Simulation summary

SrSnGeO5 [C2/c, #15], Si replacing Sn (Si_Sn), 1-in-4 replacement / PET-OMat-S (machine-learned potential) / energy of substitution: -2.09 eV
CaPd4Ga6 [P-6m2, #187], Pt replacing Pd (Pt_Pd) (9-fold site), 1-in-12 replacement / r²SCAN+rVV10 / energy of substitution: -0.42 eV